{"formula": "InTh5Te4", "sg": "P2/m", "xc": "HSE06", "theoretical band gap [eV]": 0.0}
{"formula": "orthorhombic AgScS2", "sg": "Pnma, #62", "xc": "r2SCAN", "bulk modulus B0 [GPa]": 67}
{"formula": "tetragonal CaFeO4", "sg": "I41/amd, #141", "xc": "r²SCAN+U", "formation energy from the elements [eV per atom]": -1.6}
{"formula": "monoclinic NaSb3O8", "sg": "P21/c, #14", "xc": "r2SCAN", "bulk modulus B0 [GPa]": 157}
{"formula": "monoclinic Ca2Pb3O8", "sg": "C2/m, #12", "xc": "HSE06", "theoretical band gap [eV]": 2.5}
{"formula": "Zr2Mn2FeAl", "sg": "Cmcm", "case": "(011) surface", "xc": "r2SCAN", "workfunction [eV]": 3.5}
{"formula": "Ca5LaNi9", "sg": "P31m", "xc": "r²SCAN+rVV10", "bulk modulus B0 [GPa]": 45}
{"formula": "(100)-oriented cubic BiPtTe surface", "sg": "P213, #198", "xc": "the study of adsorption in BEEF-vdW (on RPBE's structures)", "BEEF-vdW ensemble uncertainty in the C adsorption energy [eV]": 0.21, "standard deviation σ_BEEF of the binding energy of adsorbed CH3 [eV]": 0.16, "σ_BEEF-vdW(ΔE_ads(C) − ΔE_ads(CH3)) [eV]": 0.23}
{"formula": "Si5O4N4", "sg": "Pca21", "case": "(110) surface", "xc": "r2SCAN", "ionization potential (IP) [eV]": 6.5}
{"formula": "cubic CuZr2S4", "sg": "Fd-3m, #227", "xc": "r2SCAN", "G-modulus [GPa]": 33, "Young's modulus E [GPa]": 89}
{"formula": "tetragonal Ba2FeO3I", "sg": "P4/nmm, #129", "xc": "r²SCAN+rVV10", "magnetization M [μB per atom]": 0.0}
{"formula": "MgAlBO4", "sg": "P21/m", "xc": "HSE06", "theoretical band gap [eV]": 7.0}
{"formula": "tetragonal Co2Zn2N", "sg": "P4/mmm, #123", "xc": "PBEsol", "density ρ [g/cm^3]": 8.06, "energy relative to the most stable decomposition products [meV atom⁻¹]": 191, "Fermi-level density of states [per eV per atom]": 0.61}
{"formula": "monoclinic Li5Ba6Cu5MgGe4Si2S24", "sg": "P2, #3", "xc": "r2SCAN", "volume per atom [A^3/atom]": 23}
{"formula": "stannite Cu2ZnSiTe4", "xc": "PBEsol", "volume per atom [A^3/atom]": 26}
{"formula": "ZnAl2SiN4", "sg": "Cm", "xc": "r2SCAN", "formation energy from the elements [eV per atom]": -1.3}
{"formula": "alpha-PbO2-type MgF2", "xc": "r2SCAN", "elongation of the equilibrium morphology": 1.05, "ECS flatness": 1.02, "dominant facet family's share of the equilibrium crystal shape (ECS) area [%]": 48, "Wulff-shape surface energy Σγ_hkl A_hkl/ΣA_hkl [J m⁻²]": 0.84, "nanoparticle formation energy (size 5 nm) [eV per atom]": -3.756, "sphericity of the Wulff shape": 0.93}
{"formula": "tetragonal Pd4S", "sg": "P-421c, #114", "xc": "RPBE", "remark": "on (112)", "E_pzc from RPBE [V]": 0.18, "RPBE electric double-layer capacitance [μF/cm²]": 14.3}
{"formula": "trigonal Mg4Ti3N4", "sg": "P-3m1, #164", "xc": "r2SCAN", "magnetization M [μB per atom]": 0.0}
{"formula": "Bi2BeTaVO9", "sg": "Cm", "xc": "r²SCAN+rVV10", "density ρ [g/cm^3]": 8.22, "energy relative to the most stable decomposition products [meV atom⁻¹]": 128, "cohesive energy [eV per atom]": 5.72}
{"formula": "monoclinic La3Ga2CrO9", "sg": "C2, #5", "xc": "r2SCAN", "formation energy from the elements [eV per atom]": -3.0}
{"formula": "B4 MgSe", "xc": "EOM-CCSD", "F-centre mean absorption energy ⟨E_abs⟩ (EOM-CCSD) [eV]": 2.99, "lowest F-center absorption energy (EOM-CCSD) [eV]": 2.78, "F-center band splitting (EOM-CCSD) [eV]": 0.62}
{"formula": "tetragonal Cs2Ir9Al7Sb2", "sg": "P4/nmm, #129", "xc": "HSE06", "theoretical band gap [eV]": 0.0}
{"formula": "(221)-oriented monoclinic Li10SrLa4Al4SiO20 surface", "sg": "Cm, #8", "xc": "r2SCAN", "specific surface energy [J m⁻²]": 1.3}
{"formula": "tetragonal HfGa2Al", "sg": "I-4m2, #119", "xc": "r2SCAN", "volume per atom [A^3/atom]": 17}
{"formula": "trigonal Sc2WO6", "sg": "P312, #149", "xc": "r²SCAN+U", "density ρ [g/cm^3]": 5.84}
{"formula": "BaLaMgRuO6", "sg": "I-4", "xc": "r2SCAN", "volume per atom [A^3/atom]": 13}
{"formula": "trigonal RbSc3Zr2N6", "sg": "P-3m1, #164", "xc": "r2SCAN", "volume per atom [A^3/atom]": 13}
{"formula": "Sr4SnO6", "sg": "R-3c", "xc": "r²SCAN+rVV10", "Wulff-shape surface energy Σγ_hkl A_hkl/ΣA_hkl [J m⁻²]": 1.18, "dominant facet family's share of the equilibrium crystal shape (ECS) area [%]": 44, "ECS flatness": 1, "elongation of the equilibrium morphology": 1.4, "sphericity of the Wulff shape": 0.94, "nanoparticle formation energy (size 5 nm) [eV per atom]": -2.669}
{"formula": "Cs4ZnSe4", "sg": "P21/m", "xc": "r²SCAN+rVV10", "formation energy from the elements [eV per atom]": -1.1}
{"formula": "MgZnO2", "sg": "P4/mmm", "observed": "Mg0.5Zn0.5O (alloy): band gap 4.5 eV (film, metastable solid solution)", "xc": "HSE06", "theoretical band gap [eV]": 3.5}
{"formula": "NiPd3Te4Se4", "sg": "P3m1", "xc": "r²SCAN+rVV10", "density ρ [g/cm^3]": 7.76, "energy relative to the most stable decomposition products [meV atom⁻¹]": 21, "cohesive energy [eV per atom]": 3.58, "Fermi-level density of states [per eV per atom]": 0.44}